r2SCAN+rVV10 gives SF₆ on hydroxylated rutile SnO₂(110) (4.7 terminal OH, 4.7 bridging OH per nm²) (undissociated, 0.78 molecules/nm²) (remark: not checked against measurements; depends on the slab's thickness) a binding energy to the surface (negative if bound) of -0.31 eV.

r2SCAN+rVV10 gives initially clean Ir(100) after adsorption of 10.2 H atoms per nm² (1.18 nm² slab cell) (remark: from a provisional projection) an initial mean ICOHP of intact Ir–Ir backbonds, surface Ir later bonded to 1 added H of -1.62 eV and a mean ICOHP per intact Ir–Ir back bond in the modified surface, surface Ir carrying 1 added H of -1.52 eV.

LAK ΔSCF on r2SCAN geometries gives an In atom (with a share of the trapped electrons; neighbours O at 2.16, 2.19 and 2.19 Å; nearest metal In at 2.85 Å; 2.6 Å from the defect) at interstitial H (charge -1; as a hydroxyl; nearest metals Ga at 2.2 Å, In at 2.6 Å, In at 2.6 Å, Zn at 2.9 Å and In at 3.4 Å) in amorphous InGaZnO₄ cooled from the melt at 270 K/ps (remark: not checked against measurements; a learned potential made the glass; it may ionize in a larger cell; metals trap two of the electrons, and in HSE06 such forms are almost never as stable as charge +1; without the cell's charged background, about 0.2 eV higher per unit of positive charge) an In 3d core-level binding energy shift relative to the In average in the defect-free film of 0.08 eV.

ωB97M-V//ωB97X-D3(BJ) gives the gas-phase dissociation SnEtCl3⁺ → SnEtCl2 + Cl⁺ (remark: not checked against measurements) a dissociation energy at 0 K of 6.89 eV.

PBEsol + defect scattering theory gives a Si-on-Zr antisite defect (SiZr) in Zr₂Si (I4/mcm) (remark: not checked against measurements) a Δρ0,avg/c in the dilute limit of 28.5 μΩ cm per at.%.

r2SCAN + T-matrix and Boltzmann transport predicts that a Sc-on-Si substitution (ScSi) in 3C-SiC (1×10²⁰ cm⁻³ of defects in the -1 charge state, neglecting phonon-carrier scattering) (remark: this method missed its lab check on dopants that give free carriers; the defect's scattering is probably a little low) has a mean defect-induced phonon scattering rate at 2 THz of 0.23 ns⁻¹, a mean defect-induced phonon scattering rate at 3 THz of 1.5 ns⁻¹, a mean defect-induced phonon scattering rate at 4 THz of 8.1 ns⁻¹, a mean defect-induced phonon scattering rate at 6 THz of 270 ns⁻¹, a mean defect-induced phonon scattering rate at 8 THz of 130 ns⁻¹ and a mean defect-induced phonon scattering rate at 12 THz of 54 ns⁻¹.

optB88-vdW//rev-vdW-DF2 gives the reaction Si2H6* → SiH3SiH2* + H* on Si-terminated C54-TiSi2(111) precovered with 8.8 Br per nm² (1.36 nm² cell) (remark: the same calculation in rev-vdW-DF2 missed its lab check on clean surfaces' barriers; the layer has a lower arrangement that the search missed; the surface itself rearranges; the search may have missed a lower arrangement of the layer; may include a further rebuilding of the surface; the layer is metastable; it binds differently on the clean surface) a ΔEa,app (covered − clean), with gas-phase reference states of 1.64 eV.

HSE06-D3//r2SCAN+rVV10 predicts that RuO₄ on fluorinated m-HfO₂(001) (7.6 bridging F/nm²) (undissociated, 0.95 molecules/nm²) (remark: not checked against measurements; one of several forms of this termination; the surface is metastable, as it has a lower form) has a binding energy to the surface (negative if bound) of -0.82 eV.